Calculated properties

Calculations on Br8Hg3Tl2 in C2/m with r2SCAN+rVV10 yield a Tl 6s orbital occupancy per atom of 2.0, a mean energy of the filled thallium 6s states measured from the valence band edge of -3.34 eV, a Tl 6p orbital occupancy per atom of 0.8, a Hg 5d orbital occupancy per atom of 9.9, a mean energy of the filled mercury 5d states measured from the valence band edge of -5.84 eV and a Br 4p orbital occupancy per atom of 5.5.
With r²SCAN, we obtain for AlCa2O6Ru in P4/mmm a mean combined spin moment of each Ru atom and the polarization it induces of 2.62 μ_B.
With r²SCAN, we obtain for LiO9P3Sr in P-1 an energy offset between the first and second valence bands of 0.00 eV.
Calculations on F5O2Zr in Cmmm with HSE06 yield a size of the largest magnetic moment inside any oxygen atomic sphere of 0.30 μ_B.
Calculations on Cs4Hg3F10 in I4/mmm with r2SCAN with spin–orbit coupling yield a r²SCAN energy gap with spin-orbit interaction of 1.49 eV.
With r²SCAN, we obtain for CrV3 in R-3m a wavelength of the reflectance dip of 390 nm and a reflectance at the dip minimum of 55 %.
Calculations on B2GeO6Sr in R-3 with r²SCAN yield a conduction-band effective mass of 1.20 mₑ.
With r²SCAN, we obtain for Mo2NPtW in P4/mmm a L* value of 79, a CIE a* of 3, a b* value of -8 and a CIELAB chroma of 8.
Calculations on CaLa3Ni8 in R3m with r²SCAN yield a volume of 15.9 A^3/atom.
With r2SCAN+rVV10, we obtain for CuC8H16S4I in I4 a Vzz at the Cu nucleus of 1.35 ×10²¹ V/m², an EFG asymmetry parameter η at the Cu site of 0.00, a Cu NQCC (absolute value) of 7.16 MHz, a position of the highest-frequency peak in the copper NQR spectrum of 3.58 MHz, a Vzz at the S nucleus of -22.3 ×10²¹ V/m² and an EFG asymmetry parameter η at the S site of 0.69.
With r2SCAN+rVV10 shifted to the HSE06 gap, we obtain for C10H18O4Pb in P-1 a refractive index for 589 nm light polarised at an angle of 42° to the b-axis of 1.67, a refractive index at 589 nm at 50° to the c axis of 1.67 and a refractive index at 589 nm at 41° to the c axis of 1.71.
With r2SCAN+rVV10, we obtain for La4SbSnTe2 in P2/m a La-5d N(EF) per eV per La atom of 0.43, a La-4f N(EF) per eV per La atom of 0.068, a Sn-5s N(EF) per eV per Sn atom of 0.001, a Sn-5p N(EF) per eV per Sn atom of 0.13, a Sb-5s N(EF) per eV per Sb atom of 0.001 and a Sb-5p N(EF) per eV per Sb atom of 0.062.
Calculations on AgAuMg4 in C2/m with r²SCAN yield a hyperbolic spectral bandwidth Δ(ħω) of 0.00 eV and an absorptive part ε2 of the interband dielectric function averaged from 800 to 2500 nm of 36.
Calculations on CuSn2Zr6 in P-62m with r²SCAN yield a mean Bader effective charge QB of Zr of 0.95 e, a mean Bader effective charge QB of Cu of -2.06 e and a mean Bader effective charge QB of Sn of -1.83 e.
Calculations on Au2F8Sb in C2/m with r2SCAN+rVV10 yield a wavelength of the reflectance dip of 570 nm and a reflectance at the dip minimum of 6 %.
With r²SCAN, we obtain for Ag3Se6SnY2 in C2/m a mean Bader effective charge QB of Ag of 0.42 e, a mean Bader effective charge QB of Y of 1.96 e, a mean Bader effective charge QB of Sn of 1.09 e and a mean Bader effective charge QB of Se of -1.05 e.
With r²SCAN, we obtain for Mn5Pd4Pt in Pmmm a Bader volume averaged over Mn sites of 11.2 Å3, a Bader volume averaged over Pd sites of 17.8 Å3 and a Bader volume averaged over Pt sites of 19.6 Å3.
With r²SCAN, we obtain for Cs2O9P2U in Pmmn a b-axis hole mass mh,b of 4.7 mₑ, a mh* along a of 11 mₑ and a hole effective mass along c of 13 mₑ.
With r2SCAN+rVV10, we obtain for C20H8N2S4 in P2_1/c a C 2p orbital occupancy per atom of 2.7, a mean energy of the filled carbon 2p states measured from the valence band edge of -5.08 eV, a H 1s orbital occupancy per atom of 0.7, a mean energy of the filled hydrogen 1s states measured from the valence band edge of -6.63 eV, a N 2p orbital occupancy per atom of 3.5 and a mean energy of the filled nitrogen 2p states measured from the valence band edge of -3.97 eV.
With r²SCAN, we obtain for MgCo3B2 in P6/mmm a heat of formation of -0.18 eV per atom.
Calculations on HfIn3Ir2Y2 in Amm2 with r²SCAN yield a Bader volume averaged over Y sites of 15.1 Å3, a Bader volume averaged over Hf sites of 14.6 Å3, a Bader volume averaged over Ir sites of 26.6 Å3 and a Bader volume averaged over In sites of 25.7 Å3.
With r²SCAN, we obtain for Ir2MgSc8 in C2/m (remark: metallic, and in good metals electrons carry most of the heat) a bulk-to-shear modulus ratio of 2.10, a longitudinal wave velocity of 4.49 km/s, a speed of sound (transverse waves) of 2.43 km/s, a Debye velocity of 2.71 km/s, a Debye temperature (ΘD) of 287 K and a κL,min of 0.66 W m-1 K-1.
With r2SCAN+rVV10, we obtain for AsFr3Tl in Cmcm a real part of the dielectric function at 633 nm of 3.4 and an imaginary permittivity ε″ at 633 nm of 6.4.
With r2SCAN+rVV10, we obtain for Ba8P5 in C2/m a Ba 5p orbital occupancy per atom of 6.0, a normalized first moment of the occupied Ba 5p projected density of states about EF of -13.70 eV, a P 3p orbital occupancy per atom of 4.9 and a normalized first moment of the occupied P 3p projected density of states about EF of -1.39 eV.